Calculated properties

compound  case  functional  remark  result
HBr-modified Si(100) (1.7 HBr nm⁻² added to the bare p(2×2) buckled-dimer surface)  recoil ejection of Br from the surface, kick along the outward normal to the Br atom, which has 1 Br-Si bond to the surface and is outermost, 1.18 nm² cell at 0 K, one trajectory after a recoil of 5.03 eV  r2SCAN molecular dynamics  -  ΔPE at 16.19 fs 0.78 eV; ΔPE at 31.59 fs 1.63 eV; ΔPE at 51.39 fs 2.56 eV; ΔPE at 77.79 fs 3.39 eV; ΔPE at 106.39 fs 3.77 eV; ΔPE at 141.59 fs 3.99 eV
bare W(100)  one impact of a neutral 15 eV He atom, incident along the normal, on a line that passes 0.46 Å from W at the top and 1.80 Å from W 1.5 Å below the top, slab at 0 K, depths below the host's highest atom, negative above it  r2SCAN molecular dynamics  one trajectory, not a mean  ΔPE at 14.8 fs 1.17 eV; ΔPE at 17.3 fs 0.68 eV; ΔPE at 19.9 fs 0.38 eV; ΔPE at 22.4 fs 0.23 eV; ΔPE at 27.4 fs 0.17 eV; ΔPE at 29.8 fs 0.20 eV
(0001)-oriented graphite  one impact of a neutral 14 eV Ar atom, incident at 45° from the normal, on a line that passes 1.90 Å from C at the top and 1.47 Å from C at the top, slab at 0 K, depths below the host's highest atom, negative above it  r2SCAN molecular dynamics  one trajectory, not a mean  ΔPE at 146.6 fs 2.83 eV
(110) surface of molybdenum, initially bare, with 3.6 hydrogen atoms added per square nanometer  recoil ejection of Mo from the surface, kick along the outward normal to the Mo atom, which has 10 Mo-Mo and 1 Mo-H bonds to the surface and lies 1.07 Å below the highest atom, 0.84 nm² cell at 0 K, one trajectory after a recoil of 8.206 eV  r2SCAN molecular dynamics  -  ΔPE at 134.99 fs 7.01 eV; ΔPE at 172.39 fs 7.20 eV; ΔPE at 216.39 fs 7.38 eV
bare Cu(100)  recoil ejection of Cu from the surface, kick along the outward normal to the Cu atom, which has 8 Cu-Cu bonds to the surface and is outermost, 1.01 nm² cell at 0 K, one trajectory after a recoil of 5.133 eV  r2SCAN molecular dynamics  may be off, as the trajectory didn't conserve energy well  ΔPE at 139.58 fs 4.54 eV; ΔPE at 175.45 fs 4.71 eV
pristine Si0.5Ge0.5(100) in the p(2×2) asymmetric-dimer configuration  one impact of a neutral 25 eV Ar atom, incident along the normal, aimed at a point 0.1 Å from the middle of the widest gap between the top atoms, on a line that passes 0.51 Å from Ge 2.9 Å below the top and 1.52 Å from Ge 4.3 Å below the top, slab at 0 K, depths below the host's highest atom, negative above it  r2SCAN molecular dynamics  one trajectory, not a mean  ΔPE at 39.6 fs 15.57 eV; ΔPE at 43.7 fs 12.54 eV; ΔPE at 66.9 fs 8.82 eV; ΔPE at 107.3 fs 11.49 eV; ΔPE at 142.5 fs 14.02 eV; ΔPE at 165.4 fs 13.30 eV
uncovered Pt(111) substrate  one impact of a neutral 6.8 eV Xe atom, incident at 30° from the normal, on a line that passes 1.76 Å from Pt at the top and 1.02 Å from Pt at the top, slab at 0 K, depths below the host's highest atom, negative above it  r2SCAN molecular dynamics  one trajectory, not a mean  ΔPE at 377.7 fs 1.08 eV; ΔPE at 419.7 fs 1.53 eV
(0001)-oriented beta-Si3N4 with 6.0 NH2 plus 6.0 NH per nm² of surface  recoil ejection of NH2 from the surface, kick along the outward normal to the group NH2 as a whole, which has 1 N-Si bond to the surface and whose N lies 0.86 Å below the highest atom, 1.50 nm² cell at 0 K, one trajectory after a recoil of 5.573 eV  r2SCAN molecular dynamics  -  ΔPE at 6.61 fs 1.32 eV; ΔPE at 14.99 fs 2.90 eV; ΔPE at 26.63 fs 4.08 eV; ΔPE at 44.63 fs 4.73 eV; ΔPE at 67.13 fs 4.75 eV; ΔPE at 95.63 fs 4.89 eV
clean m-HfO2(-111)  one impact of a neutral 15 eV Ar atom, incident along the normal, aimed at a point 0.1 Å from the highest Hf atom, on a line that passes 1.69 Å from O at the top and 0.10 Å from Hf 0.9 Å below the top, slab at 0 K, depths below the host's highest atom, negative above it  r2SCAN molecular dynamics  one trajectory, not a mean  ΔPE at 1.3 fs -0.02 eV; ΔPE at 8.9 fs -0.04 eV; ΔPE at 16.6 fs 0.05 eV; ΔPE at 24.3 fs 0.86 eV; ΔPE at 32.7 fs 7.08 eV; ΔPE at 38.4 fs 12.52 eV
amorphous SiO2 with 1.4 free OH per nm²  one impact of a neutral 50 eV Ar atom, incident at 75° from the normal, on a line that passes 1.57 Å from O 0.6 Å below the top and 1.87 Å from O 0.4 Å below the top, slab at 0 K, depths below the host's highest atom, negative above it  r2SCAN molecular dynamics  one trajectory, not a mean; a learned potential made the glass  ΔPE at 118.8 fs 4.61 eV; ΔPE at 160.1 fs 4.17 eV